{"compound": "(1 1 0) RhPtNi2 surface", "space_group": "P4mm", "system": "3.8 Å thick", "method": "GGA-PBEsol", "surface energy [J/m2]": 2.5}